First-principles data

With DD-RSH-CAM, we obtain for LiSb₃O₄Br₂ [Amm2] a theoretical E_g^dir of 3.917 eV.
Calculations on Mg₆SeS₂Te₃ [P31m] (biaxially strained by +1% in the (0001) plane) with r2SCAN0 yield a theoretical E_g^dir of 3.501 eV.
When Ar (solid, Fm-3m) is measured, the band gap is 14.17 eV (exciton absorption spectrum). Calculations on bcc Ar [Im-3m] with rVV10 yield a theoretical E_g^dir of 8.286 eV.
With GW (G₀W₀@r2SCAN), we obtain for dolomite CaMgC₂O₆ [R-3] (-0.8% [11-20] uniaxial strain) a theoretical E_g^dir of 9.367 eV.
Calculations on ordered HgTe₀.₅S₀.₅ [P1] (+3.6% [100] uniaxial strain) with PBEsol yield a theoretical E_g^dir of 0.801 eV.
Calculations on LuCuO3 [Pbcm] with r2SCANh yield a theoretical E_g^dir of 2.147 eV and a median energy of optical transitions of 4.141 eV.
Experimentally, unstrained MgSiP2 (chalcopyrite, I-42d) has a band gap of 2.03 eV (298 K, pseudodirect, E perpendicular to c, photoconductivity). Calculations on chalcopyrite MgSiP2 [I-42d] (+1% uniaxial strain along [100], other dimensions held) with HSE06 yield a theoretical E_g^dir of 2.006 eV, a hole effective mass m_h* harmonically averaged over directions of 0.354 m_0, a median energy of optical transitions of 5.596 eV, a strain-induced change in total energy of 0.814 meV/atom and an axial stress under uniaxial loading (tensile positive) of 1.303 GPa.
Calculations on Tl₂HfCl₄Br₂ [C2/m] with rSCAN yield a theoretical E_g^dir of 4.017 eV.
With HSE06, we obtain for Sn2SiGe2 [R3m] (+2.4% biaxial strain in the (0001) plane) (remark: doubtful) a theoretical E_g^dir of 0.344 eV.
Calculations on C23H11F5O2S2 [P-1] with HSE06+D3(BJ) yield a theoretical E_g^dir of 2.217 eV.
With HSE06, we obtain for potassium gold arsenide (K₅AuAs₂) [R-3m] a theoretical E_g^dir of 1.519 eV.
With HSE06, we obtain for Li3SbS3 [R-3] (+1% biaxial strain in the (0001) plane) a theoretical E_g^dir of 3.027 eV.
With r2SCANh, we obtain for ordered Cd₀.₇₅Hg₀.₂₅S [Pmm2] a theoretical E_g^dir of 1.586 eV.
Calculations on BeZn₄S₃Se₂ [I-4m2] with HSE06 yield a theoretical E_g^dir of 3.365 eV.
With HSE06, we obtain for Pb2ZnO2Cl2 [C2/m] a theoretical E_g^dir of 3.650 eV.
With r2SCAN, we obtain for HfSi5N8 [I-4] (+2% biaxial strain in the (001) plane) a theoretical E_g^dir of 3.874 eV.
Calculations on Be₂Cd₃SSe₄ [I-4m2] (biaxially strained by +3% in the (001) plane) with B3PW91 yield a theoretical E_g^dir of 2.362 eV.
With HSE06, we obtain for CdTa2O6 [P42/mnm] a theoretical E_g^dir of 4.190 eV.
Calculations on ZrSiC2 [P63mc] with WC yield a theoretical E_g^dir of 0.847 eV.
Calculations on the Ba-Sr-Mg-Sn compound Ba₄Sr₃MgSn₄ [Pm] with GW (G₀W₀@r2SCAN) yield a theoretical E_g^dir of 0.548 eV.
Calculations on indium gallium thallium selenide (InGa₃Tl₄Se₈) [P3m1] (biaxially strained by -0.5% in the (0001) plane) with HSE06+D3(BJ) yield a theoretical E_g^dir of 0.571 eV.
With EV93, we obtain for RbCdCl2Br [P4/mmm] (+1% uniaxial strain along [001]) a theoretical E_g^dir of 2.538 eV.
Calculations on Ag₂SbScSe₄ [Ama2] (fixed Ag₂SbGaSe₄ cell) with HSE06 yield a theoretical E_g^dir of 1.137 eV.
Calculations on PAt₃ [R-3] with HSE06+D3(BJ) yield a theoretical E_g^dir of 2.232 eV and a hole effective mass m_h* harmonically averaged over directions of 0.920 m_0.